Calculations on Cd-doped polar orthorhombic HfO2 (Pca2₁) with Cd on 9.38% of cation sites and charge-compensating vacancies on 4.69% of O sites (stress-free, one quasi-random Hf29Cd3O61 cell) with PBEsol yield a mean static permittivity (at fixed strain) of 23.6, a static permittivity along the long axis a (at fixed strain) of 21.2, a static permittivity along b (at fixed strain) of 24.3 and a static permittivity along the polar axis c (at fixed strain) of 25.3.
With PBEsol, we obtain for Ta_4/TiC(100) (clean surface) (lowest form found, unreacted with the surface) (remark: the same calculation in r2SCAN+rVV10 missed its lab check) a binding energy per atom against isolated adatoms (positive if bound) of 1.07 eV, an energy per atom relative to the bulk metal of 1.51 eV, a binding energy per atom against free atoms (positive if bound) of 7.42 eV and an energy to split into adsorbed clusters of 2 and 2 atoms of 2.88 eV.
Calculations on the bimolecular abstraction CuCl + CH3 → Cu + CH3Cl in the gas phase with ωB97X-D3(BJ) yield a reaction entropy at 298 K and 1 bar of -32.6 J/(mol K) and a zero-point contribution to the reaction enthalpy of 19.6 kJ/mol.
With optB86b-vdW on r²SCAN geometries, we obtain for Na in solid solution in tetragonal tungsten disilicide in I4/mmm (rich limits set by the pure elements or spontaneous vacancies, ignoring other compounds) (remark: not checked against measurements; may not be converged with the cell's size; this route is in doubt) an equilibrium activation energy of diffusion as an interstitial, from its most stable site (W-rich) of 7.22 eV and an equilibrium activation energy of diffusion as an interstitial, from its most stable site (Si-rich) of 6.91 eV.
Calculations on the reaction OH* + AcOH → OAc* + H2O (AcOH = acetic acid) on amorphous TiO2 with 4.1 OH per nm² (1.46 nm² cell) with rev-vdW-DF2//r²SCAN+rVV10 (remark: r2SCAN+rVV10 missed its lab check on barriers; one patch of a glass that a learned potential made) yield an activation barrier (from the adsorbed state) of 0.23 eV and a transition-state energy (relative to the separated reactants) of -0.95 eV.
Calculations on a Cl atom (in Cl2Ti; bonded to Ti, and to Ru of the surface; one of 2 alike) of the adsorbed product of the step TiCl3* → TiCl2* + Cl* (earlier: TiCl4 dissociates at its bond to Cl) on pristine ruthenium (0001) substrate (coverage 0.99 per nm²) with RPBE ΔSCF on r²SCAN+rVV10 geometries (remark: its lab check passed, but had no case like this; the product may have lower forms) yield a core-level Cl 2p3/2 binding energy (from the Fermi level, calibrated to one measured line) of 198.69 eV.
With r²SCAN+rVV10, we obtain for ethyl alcohol adsorbed on an uncovered molybdenum (110) surface (coverage 0.89 per nm², intact) a deformation energy of the surface of 0.09 eV, a deformation energy of the adsorbate of 0.07 eV, an interaction energy of the deformed adsorbate and surface of -1.25 eV and a nonlocal dispersion term of the adsorption energy of -0.31 eV.
Calculations on one impact of a neutral 5 eV Ar atom on graphite(0001) surface (incident at 60° from the normal, on a line that passes 1.38 Å from C at the top and 1.31 Å from C at the top, slab at 0 K, depths below the host's highest atom, negative above it) with r²SCAN molecular dynamics (remark: the total energy wasn't well conserved; one trajectory, not a mean) yield a kinetic energy of the projectile (at 1.3 fs) of 5.03 eV, a kinetic energy of the projectile (at 15.6 fs) of 5.00 eV, a kinetic energy of the projectile (at 28.6 fs) of 4.82 eV, a kinetic energy of the projectile (at 41.6 fs) of 4.38 eV, a kinetic energy of the projectile (at 57.2 fs) of 3.79 eV and a kinetic energy of the projectile (at 72.8 fs) of 3.54 eV.
Calculations on a vacancy–Cl defect pair (V_{Al}–Cl_{O}) in corundum (alumina) (charge -1, spin 1/2, about C1 symmetry, nucleus: O with 4 Al at 1.85 to 2.08 Å, 2.31 Å from the atom with the most spin) with DD-PBE0 on HSE06 geometries yield an isotropic ¹⁷O hyperfine coupling a of -30.8 MHz, an axial ¹⁷O hyperfine coupling b (A∥ = a + 2b) of -18.1 MHz, a quadrupole coupling eQVzz/h of ¹⁷O of 3.01 MHz and a net spin on the atom (in its Voronoi cell) of 0.101 electrons.
With PBEsol ΔSCF on HSE06 geometries, we obtain for a Ge atom (bonded to 2 Si at 2.38 to 2.39 Å and 2 Ge at 2.43 to 2.44 Å; 8.7 Å into the Si0.75Ge0.25 from the interface) in a stack of SiO2/Si0.75Ge0.25(110) stack with the Si0.75Ge0.25 coherently strained to silicon (remark: atoms' shifts narrowly missed their lab check; one small model of the interface) a core-level Ge 2p binding-energy shift (relative to the mean line inside the Si0.75Ge0.25) of 0.03 eV, an initial-state part of the Ge 2p shift (relative to the mean line inside the Si0.75Ge0.25) of 0.05 eV and a final-state (screening) part of the Ge 2p shift (relative to the mean line inside the Si0.75Ge0.25) of -0.02 eV.
With r2SCAN, we obtain for a F-on-N substitution (F_{N}) in cubic boron nitride in F-43m (charge +1, 1 unpaired electron) (remark: rough, as an atom is too loosely held to be harmonic) an on-site force constant of F (softest direction) of 5.2 eV/Å², an on-site force constant of F (intermediate direction) of 5.2 eV/Å² and an on-site force constant of F (stiffest direction) of 7.8 eV/Å².
With BEEF-vdW on rescaled rev-vdW-DF2 geometries, we obtain for Ru in place of one Pd atom in the top plane of the Pd(100) surface (remark: the same calculation in rev-vdW-DF2 missed its lab check on pure metals; magnetic, but relaxed without spin) a substitution energy (Ru taken from solid Ru, Pd returned to solid Pd) of 1.13 eV and a segregation energy (from the like site 3.9 Å deep, negative if this site is favored) of 0.60 eV.
Calculations on an Ag-on-Ga substitution (Ag_{Ga}) in wurtzite gallium nitride in P6_3mc (charge -2, no free-carrier scattering, 1e20 defects/cm³, averaged over directions) with PBEsol (partly with r²SCAN force constants) + T-matrix and Boltzmann transport (remark: the same calculation in r2SCAN missed its lab check on dopants that give free carriers; the defect's scattering is probably a little low) yield a lattice thermal conductivity at 300 K (free paths limited by boundaries to 20 nm) of 14.9 W/(m K), a lattice thermal conductivity at 300 K (free paths limited by boundaries to 100 nm) of 30.9 W/(m K) and a lattice thermal conductivity at 300 K (free paths limited by boundaries to 1000 nm) of 51.5 W/(m K).
With optB88-vdW//rev-vdW-DF2, we obtain for the reaction NbCp(CO)4(g) + 2 SiCl4(g) + 29/6 H2(g) → NbSi2(s) + 5/3 CH3CCH(g) + 4 CO(g) + 8 HCl(g) (remark: this method missed its lab check, putting depositions too far uphill) an electronic reaction energy of 10.91 eV, a reaction free energy with each gas at 1 bar (200 °C) of 6.19 eV, a reaction free energy with each gas at 1 bar (300 °C) of 5.24 eV and a reaction free energy with each gas at 1 bar (400 °C) of 4.30 eV.
With LDA on rescaled PBEsol geometries, we obtain for the close-packed ledge of type A, with a fourfold microfacet, on (111)-oriented surfaces of cubic iridium in Fm-3m (unreconstructed, one layer high, from the vicinal (112) surface with terraces 6.3 Å wide) (remark: such dipoles came out smaller than the few measured ones) a step dipole moment per period (positive if it lowers the work function) of 0.080 D.
With r2SCAN, we obtain for a Ga atom (neighbours O at 1.84, 1.92, 1.97 and 2.02 Å; H at 1.71 Å; nearest metal Ga at 2.87 Å; 1.7 Å from the defect) at an O vacancy holding one H (charge +1; as H on metal; the missing O was bonded to 3 Ga; nearest metals Ga at 1.7 Å, Ga at 1.9 Å, Ga at 2.5 Å, Ga at 3.1 Å and Ga at 3.5 Å) in am-Ga2O3 (remark: such values missed their lab check; a learned potential made the glass; the sign means little, as η is near 1) a quadrupole coupling C_Q of ⁷¹Ga of 14.2 MHz and a field-gradient asymmetry η of 0.97.
With r²SCAN+rVV10, we obtain for a neutral C atom on Si's site in H-covered Si(001)-2×1, strained by −3.0% in its plane (2.22 nm² cell) (remark: this method missed its lab check) a segregation energy from the ninth atomic layer to the top atomic layer (negative if favourable) of -0.75 eV, a segregation energy from the ninth atomic layer to the second atomic layer (negative if favourable) of -0.56 eV, a segregation energy from the ninth atomic layer to the third atomic layer (between the dimer rows) (negative if favourable) of 0.32 eV, a segregation energy from the ninth atomic layer to the third atomic layer (under a dimer row) (negative if favourable) of -0.56 eV, a segregation energy from the ninth atomic layer to the fourth atomic layer (between the dimer rows) (negative if favourable) of 0.23 eV and a segregation energy from the ninth atomic layer to the fourth atomic layer (under a dimer row) (negative if favourable) of -0.42 eV.
With ωB97M-V/SMD//B3LYP-D4 with no outer waters, we obtain for [Al(CHO2)(H2O)5]²⁺(aq) (octahedral, singlet, ligand bound by 1 carboxyl O; ligand, in any protonation state: formate) a HOMO energy of -11.047 eV, a LUMO energy (may be a diffuse state) of 0.317 eV, a continuum solvation energy of -1003.8 kJ/mol and a dipole moment (about the center of mass) of 16.61 D.
Calculations on the isolated neutral N–Ga diatomic system (lowest electronic state found, classical scattering by the repulsive part of the potential, N striking Ga at rest, by laboratory energy) with scalar-relativistic r²SCAN (remark: not checked against measurements) yield a nuclear stopping cross section (at 120 eV) of 73.3 eV Å², a nuclear stopping cross section (at 360 eV) of 123 eV Å², a nuclear stopping cross section (at 1201 eV) of 197 eV Å² and a nuclear stopping cross section (at 3603 eV) of 259 eV Å².
With r²SCAN+rVV10, we obtain for a substrate-free Hf0.5Zr0.5O2 film with a thickness of 6 cation layers, cut parallel to the (100) plane of the polar Pca21 crystal (polar axis c, Hf and Zr in alternate planes, 1×2 cell, bare) (remark: not checked against measurements) a mean bond length of O bound to 2 cations (at the polarization's positive face) of 2.02 Å, a mean Bader charge of O bound to 2 cations (at the polarization's positive face) of -1.27 e, a mean bond length of O bound to 3 cations (at the polarization's positive face) of 2.08 Å, a mean Bader charge of O bound to 3 cations (at the polarization's positive face) of -1.31 e, a mean bond length of O bound to 4 cations (at the polarization's positive face) of 2.23 Å and a mean Bader charge of O bound to 4 cations (at the polarization's positive face) of -1.34 e.
Calculations on gaseous ZrMeF2⁻ (singlet, anion of: difluoro(methyl)zirconium) with r²SCAN-D4//ωB97X-D3(BJ) yield an electronic energy of the triplet relative to the singlet of 0.24 eV.
With r2SCAN, we obtain for Sn replacing Si at a stacking fault with (110) fault plane in tetragonal molybdenum disilicide in I4/mmm (with a shift of 1/4[1-11]) a Bader charge of Sn (on the site nearest the fault plane) of 0.24 e, a distance from Sn to its nearest atom (on the site nearest the fault plane) of 2.662 Å, a Bader charge of Sn (far from the fault) of 0.24 e, a distance from Sn to its nearest atom (far from the fault) of 2.649 Å and a relaxation volume (far from the fault) of 9.4 Å³.
Calculations on N on O's site in amorphous In-Ga-Zn oxide (In:Ga:Zn = 4:1:1) (at an O site originally bonded to In at 2.08 Å, In at 2.12 Å, In at 2.13 Å, Fermi level at the conduction band minimum, against ½N2 and ½O2) with DD-PBE0 (remark: a learned potential made the glass; not checked against measurements, and a related check on crystals missed; one site in one model) yield a formation energy (charge +1) of 5.40 eV and a formation energy (charge -1) of 4.57 eV.
Calculations on t-Hf0.5Zr0.5O2:Zn (P42/nmc) with 6.25% Zn on the cation sublattice and 3.12% charge-compensating V_O on the O sublattice (stress-free, one quasi-random Hf15Zr15Zn2O62 cell) with r2SCAN (remark: the same calculation in r2SCAN+rVV10 missed its lab check) yield a mean static permittivity (at fixed strain) of 47.9, a lowest principal static permittivity (at fixed strain) of 20.1, a middle principal static permittivity (at fixed strain) of 41.6 and a highest principal static permittivity (at fixed strain) of 81.9.
With HISS, we obtain for an O dangling bond (one Al back-bond) near the a-Al2O3/1L-MoS2 interface (0.3 Å into the amorphous Al2O3 from interface 2) (remark: one site in one model; a nearby site is lower; a lower state of another sort isn't counted; includes a wider rearrangement of the stack; the carrier is trapped on other atoms nearby; not converged with the cell's size; the same calculation in HSE06 missed its lab check) an effective correlation energy U (charge 0) of -0.31 eV.
With B3LYP-D4/C-PCM, we obtain for the third transition state in the aqueous cleavage of the Si-N bond of Si(NH2)2(OH)-NHSiH3 (a cluster model of silicon nitride) by H3PO4 (3 further explicit waters, etchant at 1 mol/L, associative path; at this point: Si-N breaks) a Si-N distance (bond to the leaving group) of 2.920 Å and a magnitude of the imaginary frequency of 66 cm-1.
With ωB97X-D3(BJ), we obtain for the transition state of the gas-phase abstraction Ni(EtCp)2 + OH → Ni(cyclo[C(CHCH3)CHCHCHCH])(EtCp) + H2O (doublet path) a magnitude of the imaginary frequency of 272 cm-1, a total Hirshfeld charge on the first reactant's atoms of 0.43 e and a net spin population on the first reactant's atoms of 1.04.
Calculations on an N atom (in C7H10HfN; bonded to 2 C and Hf; accepting an H bond from O) of the adsorbed product of the step O-Hf(C5H5)(NMe2)2* → O-Hf(C5H5)(NMeCH2)* + HNMe2 (earlier: HfCp(NMe2)3 binds at O-H and loses NMe2 as HNMe2) on hydroxylated α-cristobalite SiO2(101) (single silanols, 4.9 OH/nm²) (coverage 0.61 per nm²) with PBEsol ΔSCF on r²SCAN+rVV10 geometries (remark: not checked against measurements; the product may have lower forms) yield a core-level N 1s binding-energy shift (relative to N bonded to 2 C and Hf in gaseous HfCp(NMe2)3) of -0.23 eV.
Calculations on a Zn atom (neighbours O at 1.90, 1.95, 1.95 and 2.06 Å; nearest metal In at 2.99 Å) in amorphous multicomponent oxide with In, Ga and Zn cations in a mole ratio of 5:1:3 (defect-free, quenched sample 3) with r2SCAN (remark: not checked against measurements; a learned potential made the glass) yield an initial-state Zn 1s binding-energy shift (relative to its element's mean in the defect-free film) of -0.11 eV.
With r²SCAN+rVV10, we obtain for an orthorhombic (Pca2_1) HfO2(111) ferroelectric capacitor with Ru(0001) electrodes at zero bias (6 cation planes thick, hcp Ru strained to fit the film, abrupt single-domain model, polarization counted from cubic fluorite, planes counted from the interface that the polarization points away from) (remark: not checked against measurements) a density of states at the Fermi level in cation plane 1 of 0.11 per eV per cation, a density of states at the Fermi level in cation plane 2 of 0.0053 per eV per cation, a density of states at the Fermi level in cation plane 3 of 0.00027 per eV per cation, a density of states at the Fermi level in cation plane 4 of 0.00033 per eV per cation, a density of states at the Fermi level in cation plane 5 of 0.0063 per eV per cation and a density of states at the Fermi level in cation plane 6 of 0.13 per eV per cation.
With rev-vdW-DF2, we obtain for the reaction CH3CH* → CH2CH* + H* on Al/Co-terminated CoAl(110) a C-H distance in the transition state (breaking bond) of 1.50 Å, a magnitude of the transition state's imaginary frequency (rigid slab) of 780 cm-1, a net Bader charge on the adsorbate in the transition state of -0.81 e and a zero-point correction to the forward barrier of -0.05 eV.
With HSE06, we obtain for Mg2Ni3Si in R-3m (remark: not checked against measurements; this method has a lower state, which isn't used) a Fermi surface area summed over both spins of 18.6 Å⁻², a mean Fermi velocity of 7.40 ×10⁵ m/s and a density of states at the Fermi level of 0.256 states/(eV atom).